monoclinic HfO2 [P21/c], Ca on Hf's site next to interstitial Cu by HSE06 hybrid DFT (remark: the host may rearrange around Ca_Hf(0)) => binding energy (positive if they attract) (Fermi level at the host's own trapped hole's level) -0.12 eV, binding energy (positive if they attract) (between neutral defects) 6.36 eV